rev-vdW-DF2 predicts that the band of the Si-O stretch of OH bonded to Ru and Si (one mode per cell) at the reacting site before the step O-Ru(EtCp)* + N2H4 → O-Ru(NHNH2)* + EtCpH (earlier: Ru(EtCp)(dmpd) binds at O-H and loses dmpd as Hdmpd; dmpd = 2,4-dimethylpentadienyl) on hydroxylated α-cristobalite SiO₂(101) (single silanols, 4.9 OH/nm²) (lateral cell size 1.6 nm²) has an average bond length for the stretching mode of 1.673 Å.